Computed values

We ran TM on S substituting for Se in HfSeTe [#12] (1 in 12) and found that its density of states within about 0.4 eV of the Fermi level is 0.151 states/eV per atom.

We ran SG4 on the (112̄0) facet of Mg₄Pt₂InAl intermetallic [#187] (11.2 Å film) (remark: doubtful: it includes the strain energy of another functional's geometry) and found that its surface energy is 1.23 J/m².

We ran hybrid DFT (HSE06) on Ni substituting for Co (site 5 of 7) in CoCu intermetallic [#156] (14.3% Ni) (remark: doubtful: the cell isn't fully relaxed) and found that its density of states within about 0.4 eV of the Fermi level is 0.326 states/eV per atom, its spin polarisation near the Fermi level is -28.92 %, its net spin moment of the cell is 12.98 μB and its largest spin moment on one atom is 2.159 μB.

When the (100) surface of MgLaIrSi2 [I-4m2] (6.2 Å film) is calculated with vdW-DF2, the density of states within about 0.2 eV of the Fermi level is 0.619 states/eV per atom.

When CdPb₂SeTe₂ [#12] is calculated with TM (remark: doubtful: it includes the strain energy of another functional's geometry), the energy of formation is -0.38 eV per atom.

We ran DFT-PBEsol on a (100) film of La3Ir (about 11 Å thick, with Pr for the outermost La) and found that its net moment is 0.24 μB per atom.

When the scandium indium sulfide ScIn₂S₄ [#74] is calculated with HSE03, the density of states within about 0.4 eV of the Fermi level is 0.364 states/eV per atom.

We ran PBEsol+DMFT on the hafnium zirconium niobium nitride HfZrNb₂N₄ [#12] and found that its largest lasting moment of a d shell in the paramagnet is 0.053 μB and its largest instantaneous moment of a d shell is 1.597 μB.

We ran DFT (r2SCAN) on the barium magnesium ruthenium oxide BaMgRu₂O₈ [#82] and found that its volume is 13.6 Å³ per atom.

We ran MS1 on As₂Be₂Sb₂SiSn [#1] and found that its energy of formation is -0.08 eV per atom.

We ran hybrid DFT (HSE06) on arsenopyrite-type RhSb₂ and found that its computed band gap is 0.15 eV.

We ran HSE12s on the (11-20) surface of BeZn4S3Te2 [R3m] (7.9 Å film) and found that its electron affinity is 3.06 eV.

When Fe substituting for Co in hafnium cobalt silicide HfCo₆Si₆ [#191] (16.7% Fe) is calculated with PBEsol+SOC, the density of states within about 0.4 eV of the Fermi level is 0.715 states/eV per atom, the net spin moment of the cell is 0.545 μB, the largest spin moment on one atom is 0.451 μB and the largest orbital moment on one atom, in size is 0.019 μB.

When Sn substituting for As in AsS₂Sc₄Si [#10] (1 in 4) is calculated with DFT (r2SCAN) (remark: doubtful: the average over energy may be far from the value at the Fermi level itself, and can even change the other way), the density of states within about 0.4 eV of the Fermi level is 0.255 states/eV per atom.

When Sc substituting for Sb (site 1 of 2) in hexagonal GeSb4Te7 [P-3m1] (1 in 12) is calculated with DFT-PBEsol (remark: doubtful: it includes the strain energy of another functional's geometry), the substitution energy is -2.45 eV.

We ran hybrid DFT (HSE06) on Ge₃O₁₆SiSr₈ [#1] and found that its density is 4.824 g/cm³, its mean distance to the nearest neighbour is 1.931 Å, its lattice constant a is 5.824 Å, its lattice constant b is 7.200 Å, its lattice constant c is 9.906 Å and its mean distance from Si to its 4 nearest neighbours is 1.642 Å.

When a slab cut parallel to the (001) plane of Nb (about 14 Å thick) is calculated with rMS-RPBEl, the work function is 4.42 eV.

When a neutral Ga antisite on the Sb site (site 1 of 7) in gallium aluminum antimonide Ga₅Al₂Sb₇ [#160] (42-atom cell, from the pure elements) is calculated with PBEsol+D3(BJ) (remark: doubtful: it includes the strain energy of another functional's geometry), the defect formation energy is 1.21 eV.

When Hf substituting for Y in YNiIn intermetallic [#157] (1 in 9) is calculated with mBEEF (remark: doubtful: it includes the strain energy of another functional's geometry), the substitution energy is 0.56 eV.

We ran DFT-PBEsol on the (100) surface of CdZnSe2 [Pmn21] (6.2 Å film) and found that its electron affinity is 3.90 eV.

We ran r2SCAN+SOC on a neutral Al-on-Nb antisite (next to 1 Al, 3 Nb and 12 V) in Nb3V8Al [P3m1] (36-atom cell, from the pure elements) (remark: doubtful: it includes the strain energy of another functional's geometry) and found that its defect formation energy is 0.36 eV.

We ran PET-OMat-S (machine-learned potential) on Pt substituting for Rh in rhodium palladium antimonide Rh₂PdSb [#139] (1 in 16) and found that its substitution energy is 0.03 eV.

We ran DFT (r2SCAN) on a (101) film of IrAuSn4 (about 11 Å thick ({111} on the underlying cubic axes), with In for the outermost Sn) and found that its density of states within about 0.2 eV of the Fermi level is 0.472 states/eV per atom.

We ran hybrid DFT (HSE06) on SSe₃V₅ [#8] and found that its computed band gap is 0.00 eV.

When Cu substituting for Co in MnCo2Sn [Fm-3m] (1 in 16) is calculated with DFT (r2SCAN) (remark: doubtful), the net spin moment of the cell is 42.64 μB.

We ran DFT (r2SCAN) on Hf substituting for Cu in TiCu₂Al intermetallic [#225] (1 in 16) and found that its lattice constant a is 6.042 Å, its mean distance from the doped site to its 8 nearest neighbours is 2.720 Å and its change in volume per atom is 3.099 %.

When the (101̄0) facet of Mg₃RhCu₂ intermetallic [#164] (15.2 Å film) is calculated with DFT-PBEsol, the surface energy is 1.31 J/m².

When Pd substituting for Ru (site 3 of 7) in Ru7Ir5 [P3m1] (14.3% Pd) is calculated with DFT (r2SCAN), the lattice constant a is 2.721 Å, the lattice constant c is 26.06 Å, the mean distance from the doped site to its 12 nearest neighbours is 2.743 Å and the change in volume per atom is 0.867 %.

When the (112̄0) facet of SrAgBi intermetallic [#166] (10.0 Å film) is calculated with hybrid DFT (HSE06), the ionization potential is 3.71 eV.

When Pt₃PdNi₄ intermetallic [#99] is calculated with DFT-PBEsol, the energy of formation is -0.05 eV per atom.

When a Pb₄S₃Se₂Sn(0 1 0) slab [#8] (8.4 Å film) is calculated with hybrid DFT (HSE06), the computed smallest direct gap is 1.862 eV.

We ran DFT-PBEsol on the magnesium beryllium selenide MgBeSe₂ [#122] and found that its elastic constant C13 is 50.89 GPa, its elastic constant C33 is 71.52 GPa, its elastic constant C44 is 38.60 GPa, its Poisson's ratio (Hill average) is 0.309, its longitudinal speed of sound in a polycrystal is 5.086 km/s and its transverse speed of sound in a polycrystal is 2.672 km/s.